Simulation summary

With HSE06, we obtain for an O atom (bonded to 3 Al at 1.79 to 1.96 Å; 4.6 Å into the amorphous Al2O3 from the interface) in a stack of orthorhombic HfO2(100) film on an amorphous Al2O3 substrate (remark: one small model of the interface) an intrinsic-atomic-orbital (IAO) charge of O (ground state) of -0.89 e. With r2SCAN, we obtain for substitutional As on the Ga site in zinc-blende gallium phosphide (charge 0, atom: P with 3 Ga at 2.36 Å and 1 As at 2.47 Å, 2.5 Å from the defect) a Bader charge of P (ground state) of -0.69 e and a change in the Bader charge of P (from the perfect crystal) of 0.11 e. With optB88-vdW//r2SCAN+rVV10, we obtain for the reaction O-H* + MoO2Cl2 → O-MoO2Cl* + HCl at a full inhibitor layer of 3-hexyne (bound by hexyne + H* → C6H11*; 2.7 per nm²) on a-TiO2 slab with 4.1 surface OH per nm² (supercell area of 1.46 nm²) (remark: not checked against measurements; one patch of a glass that a learned potential made; the separated products may be too high) a reaction energy (from the separated reactants to the separated products) of -0.06 eV. With ωB97M-V//ωB97X-D3(BJ), we obtain for the gas-phase ion-pair formation e⁻ + B(OMe)3 → B(OMe)2⁺ + OCH3⁻ + e⁻ (remark: not checked against measurements) a thermochemical threshold energy at 0 K of 10.20 eV. Calculations on an O atom (neighbours Ga at 1.88 Å (which has 4 O), Ga at 1.94 Å (4 O), Zn at 2.18 Å (4 O), In at 2.31 Å (5 O); 2.68 Å from the defect) at an O vacancy (charge +2; the missing O was bonded to 1 In, 2 Ga and 1 Zn; nearest metals In at 2.2 Å, Zn at 2.4 Å, Ga at 2.5 Å, Ga at 2.8 Å and In at 3.1 Å) in amorphous InGaZnO4 quenched at 3 K/ps with r2SCAN with a full core hole (remark: such values missed their lab check; a learned potential made the glass) yield a shift of the onset of the O K-edge absorption (relative to the same atom without the defect) of 0.00 eV and a shift of the centroid of the O K-edge absorption (relative to the same atom without the defect) of -0.02 eV. Calculations on Rh(acac)(CO)* on the Rh(211) surface (acac: acetylacetonate) with rev-vdW-DF2 yield a Rh-C bond length within the adsorbate of 1.97 Å. With HSE06 on r2SCAN geometries, we obtain for an O atom (bonded to 3 In and 1 Ga; 2.65 Å from the defect) at interstitial H (charge -1; as H on metal; nearest metals In at 1.9 Å, In at 2.0 Å, Ga at 2.8 Å, Ga at 3.0 Å and In at 3.5 Å) in amorphous mixed oxide of indium, gallium and zinc in the atomic proportions 3:2:1 (remark: such values missed their lab check; a learned potential made the glass; the structure isn't a minimum in HSE06; usually not the lowest form at this charge) a quadrupole coupling C_Q of ¹⁷O of -2.04 MHz. Calculations on an ordered monolayer of the phosphonic acid C10H6F17O3P (R-PO(OH)2 → RPO3* + H2, R = 1H,1H,2H,2H-perfluorodecyl) on pristine W(110) (areal density 2.36 nm⁻², 1-molecule supercell) with r2SCAN+rVV10 on rev-vdW-DF2 geometries (remark: not checked against measurements) yield a reaction energy per molecule (from the uncoated surface and the gas, negative if favourable) of -4.19 eV and a work function of the uncoated surface of 5.01 eV. With HSE06 on r2SCAN+rVV10 geometries, we obtain for a free-standing (001) slab of polar orthorhombic (Pca21) HfO2 with 8 cation layers (uncapped clean surfaces, c-axis polar, sides named for the polarization inherited from the bulk on cutting) (remark: not checked against measurements) an energy of the crystal that it was cut from relative to the bulk monoclinic (P21/c) phase of 72.4 meV per cation. With binary-encounter-Bethe (BEB) theory on Hartree-Fock orbitals with an ωB97M-V threshold, we obtain for gaseous IrF2(NH2) (name: amidodifluoroiridium) (remark: not checked against measurements; Hartree-Fock's electronic state may differ from DFT's) a total electron-impact ionization cross section at 70 eV of 9.17 Å², a total electron-impact ionization cross section at 100 eV of 9.44 Å², a total electron-impact ionization cross section at 200 eV of 8.20 Å², a total electron-impact ionization cross section at 500 eV of 5.21 Å² and a total electron-impact ionization cross section at 1000 eV of 3.26 Å². With optB88-vdW//r2SCAN+rVV10, we obtain for (ethylcyclopentadienyl)(pyrrolyl)ruthenium adsorbed on a full inhibitor layer of acetylacetone (enol) (bound by Hacac → C5H7O2* + ½ H2; 2.5 per nm²) on bare Ru(0001) surface (supercell area of 1.57 nm²) (remark: not checked against measurements) a molecular adsorption energy (negative if bound) of -1.12 eV. Calculations on a Si atom (bonded to 3 C and Cl) of intact adsorbed SiMe3Cl on bare RuAl(110) (coverage 1.00 per nm²) with PBEsol ΔSCF on r2SCAN+rVV10 geometries (remark: not checked against measurements; at best metastable, as a reacted form is lower; the hole is probably overscreened in this small cell) yield a core-level Si 2p3/2 binding-energy shift (relative to Si bonded to 3 C and Cl in gaseous SiMe3Cl, after adding the adsorbate-free surface's work function) of -0.76 eV. Calculations on gaseous TiCpH2 (name: (cyclopentadienyl)dihydridotitanium) with ωB97M-V//ωB97X-D3(BJ) yield a Ti 3d share of the orbital emptied by vertical ionization of 82 %, a Ti 4s share of the orbital emptied by vertical ionization of 8 %, a share of the orbital emptied by vertical ionization that lies outside the free atoms' occupied shells of 4 % and a root-mean-square radius of the orbital emptied by vertical ionization of 1.2 Å. Calculations on wurtzite ZnO doped with 8.33% Ca on the cation sites ((0001) layer biaxially strained by +2%, one Zn44Ca4O48 quasirandom cell, no configurational averaging) with LDA (remark: the same calculation in r2SCAN+rVV10 missed its lab check) yield an optical permittivity perpendicular to c of 4.77 and an optical permittivity along c of 4.78. With DD-RSH-CAM, we obtain for a Cu interstitial defect in rutile magnesium fluoride (remark: a lower state may be missing; this method missed its lab check on levels) a zero phonon line (hole capture at charge +1) of 8.19 eV, a relaxation energy (hole capture at charge +1) of 2.23 eV, a mean phonon energy (hole capture at charge +1) of 60 meV, a lower bound on the Huang Rhys factor (hole capture at charge +1) of 37.3, a classical barrier to nonradiative capture (hole capture at charge +1) of 3.99 eV and an emission peak if radiative (hole capture at charge +1) of 5.96 eV. With r2SCAN, we obtain for an O vacancy in tetragonal rutile tin dioxide (charge 0, atom: Sn with 5 O at 2.07 to 2.08 Å, 2.0 Å from the defect) (remark: the vacancy's electrons may be shared out unevenly) a Bader charge of Sn (ground state) of 2.12 e and a change in the Bader charge of Sn (from the perfect crystal) of -0.46 e. Calculations on gaseous SeCl(NEtMe)⁻ (doublet, in loosely held pieces, anion of: chloro(ethylmethylamido)selenium) with ωB97X-D3(BJ) yield a Hirshfeld charge on the Se atom of -0.17 e, a Hirshfeld charge on the Cl atom of -0.78 e, a Hirshfeld spin population on the Se atom of 0.55 and a Hirshfeld spin population on the Cl atom of 0.00. Calculations on the reaction Si-O + HCl → Si-Cl + H-O of one molecule with one Si-O bond in hydrogen-free a-SiOC containing 9 at.% carbon (Si42C10O64 cell) (single typical site: bond length 1.63 Å, Si under attack with 4 O neighbors, departing O with 2 Si neighbors and a bond angle of 134°) with r2SCAN on r2SCAN+rVV10 geometries (remark: barely checked against measurements; the glass is a bond-switching model; probably about 0.2 eV too low, to judge by coupled cluster on molecules; the attacked bond doesn't fully break) yield a transition-state energy (relative to the free gas and the empty glass) of 1.96 eV and an activation barrier (from the molecule's lowest state beside the bond) of 0.70 eV. Calculations on the HCOOH + O → HCOO + OH reaction with all species adsorbed on Mo(111) with harmonic transition-state theory on optB88-vdW//rev-vdW-DF2 (remark: the same calculation in rev-vdW-DF2 missed its lab check on barriers) yield a log10 of the forward rate constant in s⁻¹ (200 °C, per site at unit coverages) of 12.9, a log10 of the forward rate constant in s⁻¹ (300 °C, per site at unit coverages) of 12.8, a log10 of the forward rate constant in s⁻¹ (400 °C, per site at unit coverages) of 12.7 and a log10 of the backward rate constant in s⁻¹ (300 °C, per site at unit coverages) of 8.3. Calculations on an O-on-N antisite in disilicon dinitride oxide (Cmc21) (lowest formation energy configuration for each q) with r2SCAN (remark: not checked against measurements) yield a lowest principal value of the elastic dipole (positive if it expands the crystal) (charge -1, Fermi level at the valence band top) of -9.3 eV, a middle principal value of the elastic dipole (positive if it expands the crystal) (charge -1, Fermi level at the valence band top) of 2.9 eV and a highest principal value of the elastic dipole (positive if it expands the crystal) (charge -1, Fermi level at the valence band top) of 12.0 eV. Calculations on an isolated pair of neutral Se and Pb atoms (lowest electronic state found, spin-unrestricted) with scalar-relativistic r2SCAN (remark: spin-contaminated, so the true ground state's may differ) yield a net number of unpaired spins (0.5 Å apart) of 0.00. With r2SCAN+rVV10//rev-vdW-DF2, we obtain for the surface reaction AlH(CH3)2Cl* + Cu* → Al(CH3)2Cl* + CuH* on the Al-terminated (001) surface of θ-CuAl2 (remark: the same calculation in rev-vdW-DF2 missed its lab check; an adsorbate has partly split; the surface itself rearranges) an activation barrier from the separately adsorbed reactants of 0.44 eV. With r2SCAN, we obtain for substitutional N on the Si site with added H near the Al2O3/Si(001) interface (3.5 Å deep in Si, interface 1, top Al2O3/Si(001) interface) (remark: one site in one model; the passivant doesn't stay bonded at the defect; not checked against measurements) a binding energy (positive if bound) relative to a free H atom (charge 0 before and after) of 3.05 eV, a binding energy (positive if bound) relative to a free H atom (Fermi level at mid-gap of Si) of 3.05 eV and a binding energy (positive if bound) relative to a free H atom (Fermi level at the CBM of Si) of 2.91 eV. Calculations on the gas-phase reaction ZrCl3I → ZrCl3 + I with a collision-limit estimate on ωB97M(2)//PBE0-D3(BJ) (remark: not checked against measurements) yield a log10 of an upper bound on the high-pressure rate constant in s⁻¹ (200 °C) of -19.6, a log10 of an upper bound on the high-pressure rate constant in s⁻¹ (300 °C) of -13.3 and a log10 of an upper bound on the high-pressure rate constant in s⁻¹ (400 °C) of -8.9.